DFT results

compound  symmetry  functional  result
BaCu4TiO(PO4)4  P4/nmm  r2SCAN+U  formation energy per atom -2.3 eV per atom
Cs4HgP2S8  P-1  r2SCAN+rVV10  barycentre of the filled part of the S 3p band referenced to the valence band edge Ev -1.85 eV
KPaPuS4  Imma  r2SCAN+rVV10  volume per atom 30 Å3/atom
Cs2LiCeI6  Fm-3m  r2SCAN+U  μ0M 0.026 T
As4Se2S3  C2/c  r2SCAN+rVV10  dNN(As–S) 2.28 Å; dNN(As–Se) 2.36 Å
Ba2Co2F11  P3_2  r2SCAN+U  shear modulus of elasticity 14.7 GPa; Young's modulus 33.1 GPa; Poisson ratio (ν) 0.13; theoretical density 4.32 g/cm³; bulk modulus under hydrostatic loading 13.4 GPa; universal anisotropy index (5G_V/GR + KV/KR − 6) 0.58
CrTiTe4  C2/m  r2SCAN+rVV10  ħω_p 3.13 eV; root mean square (RMS) electron velocity on the Fermi surface 5.36 ×10⁵ m/s; bulk resistivity × electron mean free path 28.6 ×10⁻¹⁶ Ω m²; minimum plasma energy ħω_p 2.30 eV; Drude plasma energy (maximum over directions) 3.73 eV; resistivity × MFP along the best axis 20.0 ×10⁻¹⁶ Ω m²
YMo16O44  P1  r2SCAN+U  bulk/shear modulus ratio 1.29; longitudinal speed of sound 4.20 km s⁻¹; transverse speed of sound 2.59 km s⁻¹; average sound velocity 2.86 km s⁻¹; T_Debye 340 K; minimum lattice contribution to the thermal conductivity 0.83 W/m-K
Zr3Cu2Zn4  Cccm  r2SCAN meta-GGA  Zr 4d orbital occupancy per atom 3.5; centroid of the occupied Zr 4d PDOS (EF = 0) -1.90 eV; Cu 3d orbital occupancy per atom 9.7; centroid of the occupied Cu 3d PDOS (EF = 0) -3.18 eV; Zn 3d orbital occupancy per atom 9.9; centroid of the occupied Zn 3d PDOS (EF = 0) -7.28 eV
Y2Cu4AuGa3  P-4m2  r2SCAN meta-GGA  avg. Bader vol. (Y) 15.9 Å³; avg. Bader vol. (Cu) 16.0 Å³; avg. Bader vol. (Au) 23.4 Å³; avg. Bader vol. (Ga) 17.5 Å³
Fr3Bi2Cl9  P-3m1  r2SCAN+rVV10  splitting of the top two valence bands 0.96 eV
Ti8In4CN3  P-3m1  r2SCAN meta-GGA  absorptive part ε2 of the interband dielectric function averaged from 800 to 2500 nm 30